1. F6InY in Fm-3m: HSE06 heat of formation -3.5 eV atom⁻¹
2. OsSb4Si4 in P1: PET-OMAD-S (machine-learned potential) heat of formation 0.1 eV atom⁻¹